Formula & Case & Method & Remark & Core-level F 1s binding energy (from the vacuum level of the adsorbate-free surface, calibrated to one measured line) [eV] \\
\hline
hydroxylated (001) face of monoclinic-phase HfO2 bearing 7.6 bridging OH groups per square nanometer & F atom (bonded to 2 Hf of the surface) of reacted MoF6 (split into F5MoO (with O from the slab, on Hf) and F (on Hf)), coverage 0.95 per nm² & HSE06 ΔSCF on r2SCAN+rVV10 geometries & its lab check passed, but had no case like this; other products may be lower & 690.56 \\